## Cu3Au-type Pt3In, Bi substituting for Pt (Bi_Pt), 16.7% Bi doping
DFT-HSE06 results
average DOS within approximately ±0.4 eV of the Fermi level: 0.304 states/eV per atom